{"compound": "amorphous SiO2 terminated with 2.1 OSiMe3 and 2.1 OH per nm²", "system": "surface C atom (bonded to 3 H, and to C of the adsorbate; 1.2 Å above the adsorbate-free surface's top heavy atom) beside reacted acetone (turned into C4H9O (with CH3 from the slab, on Si)), areal coverage of 0.69 per square nanometer", "method": "r²SCAN+rVV10", "remark": "one small patch, and a learned potential made the glass; the surface is metastable, as it has a lower form; other products may be lower", "carbon–hydrogen bond length [Å]": 1.09, "bond distance r(C–C) to the adsorbate [Å]": 1.52}
{"compound": "HfO2(-111) (monoclinic, hydroxylated, 2.3 terminal OH nm⁻² + 2.3 bridging OH nm⁻²)", "system": "C atom (bonded to 3 H and C; one of 12 alike) of intact adsorbed Hf(OtBu)4, areal coverage of 0.57 per square nanometer", "method": "r²SCAN+rVV10", "carbon–hydrogen bond length [Å]": 1.09, "r(C-C) [Å]": 1.52, "vertical offset Δz from the highest non-H atom of the pre-adsorption surface [Å]": 1.7}